DFT results

Nb2AsP (Imm2), (010) surface, 5.1 Å film
functional: GGA-PBEsol
density of states within about 0.2 eV of the Fermi level: 0.910 states/eV per atom

hexagonal Mo1 N2 Ti1 (#187)
functional: RPBE
density of states within about 0.2 eV of the Fermi level: 0.446 states/eV per atom
mean Fermi velocity: 4.062 10⁵ m/s

rhombohedral C1 N1 Ti2 (101̄0) surface (#166), 5.2 Å slab
functional: GGA-PBEsol
density of states within about 0.2 eV of the Fermi level: 0.640 states/eV per atom

monoclinic Mo1 Nb1 S4 (#8)
functional: DFT-LDA
density of states within about 0.2 eV of the Fermi level: 0.494 states/eV per atom

orthorhombic Cr1 Sb2 (010) surface (#58), 13.8 Å slab
functional: r²SCAN
remark: not the ground state
density of states within about 0.2 eV of the Fermi level: 0.432 states/eV per atom
spin polarisation near the Fermi level: 36.11 %
largest spin moment on one atom: 3.507 μB

WMo (Pmm2)
functional: GGA-PBE
density of states within about 0.2 eV of the Fermi level: 0.532 states/eV per atom

Au1 Cu1 Sn1, (001)-oriented film, ~13 Å thick
functional: AM05
density of states within about 0.2 eV of the Fermi level: 0.344 states/eV per atom

trigonal As2 Cd2 Eu1 (0001) surface (#164), 14.5 Å slab
functional: GGA-PBE
remark: doubtful
density of states within about 0.2 eV of the Fermi level: 0.355 states/eV per atom
spin polarisation near the Fermi level: 89.21 %